DFT results

When Al3ZnTi2 [Cmmm] is calculated with LDA, the formation energy from the elements is -0.42 eV per atom.

When NbMo2CN2 [Amm2] is calculated with optB86b-vdW (remark: doubtful: it includes the strain energy of another functional's geometry), the formation energy from the elements is -0.77 eV per atom.

When AlHg2LiSe4 [I-4] is calculated with r²SCAN+D3(BJ), the formation energy from the elements is -0.75 eV per atom.

We ran rVV10 on HfTiSe4 [C2/c] and found that its formation energy from the elements is -1.17 eV per atom.

When AgCdScY [P4mm] is calculated with PET-MAD-S 1.6 (machine-learned potential), the formation energy from the elements is -0.33 eV per atom.

When In2Ca2I3Cl3 [Cm] is calculated with WC (remark: doubtful: it includes the strain energy of another functional's geometry), the formation energy from the elements is -1.54 eV per atom.

We ran LDA on Y2SiC2N6 [C2/m] (remark: doubtful: it includes the strain energy of another functional's geometry) and found that its formation energy from the elements is -0.84 eV per atom.

We ran r2SCAN on Al2CuIr [P-6m2] and found that its formation energy from the elements is -0.39 eV per atom.

We ran PBEsol on Ag4PdSr [F-43m] and found that its formation energy from the elements is -0.16 eV per atom.

When Pt2K4Se3S [C2] is calculated with PBEsol, the formation energy from the elements is -0.91 eV per atom.

When Ca4Cu [Pm-3m] is calculated with MS2, the formation energy from the elements is 0.05 eV per atom.

When ScSr2SbO6 [Fm-3m] is calculated with PBEsol, the formation energy from the elements is -2.76 eV per atom.

We ran HSE06 on Be2HgCd3Te6 [P3m1] and found that its formation energy from the elements is -0.42 eV per atom.

We ran LDA on SnSi4C5 [Imm2] (remark: doubtful: it includes the strain energy of another functional's geometry) and found that its formation energy from the elements is 0.00 eV per atom.

We ran r2SCAN on AgCuAl2S4 [I-42m] and found that its formation energy from the elements is -0.92 eV per atom.

We ran LDA on C40 TaSi2 and found that its formation energy from the elements is -0.56 eV per atom. As measured, TaSi2 (P6422) has a formation enthalpy of -117 kJ/mol (298 K).